Q: What does HSE06 give for Rb4HCl3 in Pm-3m (remark: doubtful: it includes the strain energy of another functional's geometry)?
A: The mixing energy relative to RbCl and RbH in the Fm-3m structure is 15.67 meV atom⁻¹.